Computed values

compound & space group & case & functional & remark & result \\
\hline
tetragonal (P42/nmc) ZrO2 with N on 3.12% of the anion sites and compensating vacancies on 1.56% of the O sites & - & clamped to the polar phase's (001) plane at +2% biaxial strain, in its own lowest orientation, Zr32O61N2 cell & LDA & the same calculation in r2SCAN+rVV10 missed its lab check; the tetragonal cell is distorted, and is tetragonal only on average & energy above the polar Pca2_1 film -12.8 meV per formula unit \\
amorphous phase of In-Ga-Zn-O with 2:3:1 cation stoichiometry & - & Ga atom (bonded to 4 O; 2.74 Å from the defect) at an O vacancy (charge +2; the missing O was bonded to 4 In; nearest metals In at 2.2 Å, In at 2.4 Å, In at 2.6 Å, Ga at 2.7 Å and In at 2.8 Å) & LAK on r²SCAN geometries & such values missed their lab check; a learned potential made the glass & ⁷¹Ga NMR quadrupolar coupling parameter C_Q 18.7 MHz \\
an As vacancy near the interface of pseudomorphic In0.5Ga0.5P on GaAs(001) & - & 2.1 Å into the GaAs from interface 1, at a site bonded to 4 Ga & HISS & one site in one model; a metastable level in HSE06; includes a wider rearrangement of the stack; the same calculation in HSE06 missed its lab check & E_t − E_v (-1/-2), GaAs 1.44 eV \\
surface dissociation step CH2CH* + * → CH2C* + H* on Al/Ru-terminated RuAl(110) & - & - & rev-vdW-DF2 & this method missed its lab check & reaction barrier measured from the adsorbed reactant 0.37 eV \\
wurtzite AlN & P63mc & complex of a H interstitial and an Y-on-Al substitution (H(i)–Y(Al)), charge 0, spin 1/2, about Cs symmetry, nucleus: N with 4 Al at 1.89 to 1.93 Å and 1 H at 2.04 Å, 2.04 Å from the atom with the most spin, mean of 2 alike & DD-PBE0 on HSE06 geometries & this charge is never the stable one & ¹⁴N isotropic hyperfine coupling constant 16.1 MHz; ¹⁴N anisotropic hyperfine constant b (A∥ = a + 2b) 4.71 MHz; ¹⁴N nuclear quadrupole coupling constant 0.31 MHz; Voronoi atomic spin population ρ 0.086 electrons \\
hydroxylated (0001) surface of α-quartz SiO2 with 9.7 geminal silanol groups nm⁻² & - & etch step (*O)2SiF2 + HF(g) + NH3(g) → (*O)SiF3 + *OH + NH3(g) (HF breaking the Si-O back bond, with NH3 as the proton's relay), 1.44 nm² slab cell & ωB97M-V//r²SCAN+rVV10 with a CCSD(T) cluster correction & not checked against measurements; a better way to the gas may need less & desorption energy of the volatile product 0.55 eV \\
Ni2Si & Pnma & bromine trapped by the silicon vacancy, nearest neighbors of Br: 10 Ni & r²SCAN & - & Br vibrational energy ħω (lowest of three modes, frozen host lattice) 17 meV; Br vibrational energy ħω (middle of three modes, frozen host lattice) 20 meV; energy of the highest of the three local vibrational modes of Br in a frozen host lattice 20 meV \\
GaMe3 adsorbed on hydroxylated α-Al2O3(0001), with 5.1 terminal OH and 5.1 bridging OH per nm² & - & coverage 0.73 per nm², intact & RPBE-D3//r²SCAN+rVV10 & not checked against measurements & adsorption energy, negative when adsorption is favourable -0.74 eV \\
periclase (MgO) & - & Os-on-Mg substitution (OsMg), N↑ − N↓ equivalent to 0 μB at q = 0 and 1 μB at q = -1 & HSE & such energies were too low in their lab check & E_abs for electron photoemission to the conduction band from q = -1 (vertical) 1.93 eV; photon energy of vertical emission on hole capture at charge -1, if radiative 4.61 eV \\
ordered Hf0.5Zr0.5O2 & Pc & Sb-on-Hf substitution (SbHf), N↑ − N↓ equivalent to 1 μB at q = -4 and 0 μB at q = -5 & DD-r²SCAN & one charge is never the lowest (negative U); the same atoms are lower as another defect; an unsure charge correction; such values missed their lab check & E_abs for electron photoemission to the conduction band from q = -5 (vertical) 2.38 eV \\
W(110)-(2×1)-O (0.5 ML, threefold hollow sites) after adsorption of 21.2 F atoms/nm² & - & removal of one surface atom as WF5(g), 1.13 nm² slab cell & RPBE//r²SCAN+rVV10 & not checked against measurements; a rebuilt layer, which a real surface needn't reach; an upper bound & minimum removal energy over the sites sampled, any ligands coming from the surface 1.37 eV \\
BAs (F-43m) with 6.25% of the As atoms replaced by S (2.3×10²¹ cm⁻³) & - & neutral dopants in a periodic supercell, undoped r2SCAN lattice parameters & r²SCAN & not checked against measurements & average relative change in lattice parameter for an unconstrained cell -0.307 %; dopant lattice expansion coefficient β = (Δa/a)/N -1.35 Å^3; theoretical ΔE_g from dopant-induced strain only -0.010 eV \\
ZrS2 & P-3m1 & 1T, tension along [0001], other stresses relaxed & r²SCAN+rVV10 & - & relative change in volume ΔV/V_0 under 1% tensile strain 0.9 %; relative change in volume ΔV/V_0 under 2.5% tensile strain 2.3 %; relative change in volume ΔV/V_0 under 5% tensile strain 4.7 %; relative change in volume ΔV/V_0 under 7.5% tensile strain 7.1 %; relative change in volume ΔV/V_0 under 8.8% tensile strain 8.4 %; relative change in volume ΔV/V_0 under 10% tensile strain 9.6 % \\
H⁺ release from aqueous [Ru(HSO4)(H2O)5]⁺ to form dissolved [Ru(SO4)(H2O)5] & - & ligand, in any protonation state: sulfate & ωB97M-V/C-PCM//B3LYP-D4 with no outer waters and a literature proton hydration energy & the same calculation in ωB97M-V/SMD missed its lab check; a structure keeps a stray imaginary mode & −log₁₀ K_a (T = 25 °C) -5.6 \\
NH4⁺-assisted cleavage by F⁻ of the Si–O bond in a Si(OSiH3)3-OSiH3 cluster representing SiO2 in water & - & associative route in 1 M pre-associated etchant with 3 extra explicit solvent waters & ωB97M-V/C-PCM//B3LYP-D4 & this method missed its lab check & G(reactant complex) − G(separated reactants) at 25 °C 44.4 kJ/mol; ΔG‡(TS1) vs. separated reactants (Si–F formation, 25 °C) 47.8 kJ/mol; G_rel of the intermediate (adduct, 25 °C, separated reactants as reference) 33.9 kJ/mol; ΔG of TS2 vs. separated reactants (Si–O cleavage, 25 °C) 83.5 kJ/mol; Gibbs free energy change from the separated reactants to the product complex at 25 °C 42.9 kJ/mol \\
a-Ga-Zn-O (cation ratio Ga:Zn = 2:1) & - & H atom (neighbours Ga at 1.57 Å (which has 3 O), Zn at 2.01 Å (4 O); nearest O at 2.57 and 2.71 Å) at an O vacancy holding one H (charge -1; as H on metal; the missing O was bonded to 2 Ga and 1 Zn; nearest metals Ga at 1.7 Å, Zn at 2.0 Å, Ga at 2.5 Å, Zn at 3.0 Å and Ga at 3.1 Å) & HSE06 on r²SCAN geometries & such values missed their lab check, which had only other elements; a learned potential made the glass; metals trap two of the electrons & ²H C_Q 0.077 MHz; quadrupolar asymmetry 0.22 \\
α-GaN & - & complex of a H interstitial and a Sn-on-Ga substitution (H(i)–Sn(Ga)), minimum-energy configuration at every charge state & r²SCAN & not checked against measurements & lowest principal elastic dipole moment at charge 0 (positive sign: defect expands the lattice) 10.3 eV; second-largest principal component of the elastic dipole tensor for charge state 0 (positive if the defect expands the lattice) 11.6 eV; largest principal value of the elastic dipole tensor in charge state 0 (positive for lattice expansion) 13.9 eV \\
Ni3Si & Pm-3m & Fe-on-Si substitution (FeSi) & r²SCAN & not checked against measurements & heat of solution of iron (references: bulk Fe and bulk Si) 1.64 eV \\
reaction CHF2CF2CHF2(g) + e⁻ → CHF2CFCHF2(g) + F⁻(g) & - & parent molecule: 1,1,2,2,3,3-hexafluoropropane & CCSD(T)//ωB97X-D3(BJ) & not checked against measurements & 0 K thermochemical limit for the reaction 1.71 eV \\
aqueous cleavage of the Ge-Si bond of GeH2-Si on an edge of a ten-atom cage cut from silicon and capped with H, as on a (100) face, with Si elsewhere (a cluster model of SiGe) by HF2⁻ & - & 3 additional explicit water molecules, 1 M etchant, direct pathway without adduct formation & ωB97M-V/SMD//B3LYP-D4 & this method missed its lab check & G(reactant complex) − G(separated reactants) at 25 °C 26.7 kJ/mol; ΔG‡ relative to separated reactants (Ge-F forming, Ge-Si breaking, H transfer, 25 °C) 155.5 kJ/mol; Gibbs free energy change from the separated reactants to the product complex at 25 °C 34.0 kJ/mol \\
amorphous In-Zn oxide (In:Zn = 5:1) & - & In atom (bonded to 5 O; 3.98 Å from the defect) at an O vacancy holding one H (charge +1; as H on metal; the missing O was bonded to 3 In; nearest metals In at 1.9 Å, In at 2.0 Å, In at 2.1 Å, In at 3.6 Å and In at 3.7 Å) & r²SCAN & not checked against measurements; a learned potential made the glass; without the cell's charged background, about 0.2 eV higher per unit of positive charge; with the core hole its sign may differ & initial-state In 1s core-level binding energy shift relative to the In average in the defect-free film 0.07 eV; initial-state indium 1s core-electron binding energy minus that of the same atom without the defect 0.00 eV \\
CdI2-type HfS2 & - & Pt interstitial (Pt(i)) & r²SCAN+rVV10 & - & net atomic charge of Pt from Bader analysis, defect charge state +4 0.61 e; net atomic charge of Pt from Bader analysis, defect charge state +3 0.53 e; net atomic charge of Pt from Bader analysis, defect charge state 0 -0.13 e \\
added chlorine atom in amorphous Ta75Si25 & - & in one cell, at the highest saddle of the easiest endless path, with nearby atoms Ta 2.31, Si 2.52, Ta 2.54, Ta 2.68, Ta 2.71 Å away, without zero-point energy & r²SCAN & not checked against measurements; for H in metallic glasses such barriers are mostly above the measured ones; a learned potential made the glass & activation energy for permeation per atom relative to Cl2 gas 3.37 eV \\
a single Au adatom on graphene under 1.5% of biaxial tension & - & - & r²SCAN+rVV10 & - & adatom–C bond length (shortest) at the lowest-barrier diffusion transition state 2.47 Å; adatom height at the transition state of the easiest hop, relative to the clean surface's outermost atom 2.44 Å; Bader charge at the saddle point of the lowest-barrier hop -0.06 e; magnitude of the adatom's Hirshfeld spin moment at the transition state of the lowest-barrier hop 0.80 Bohr magnetons \\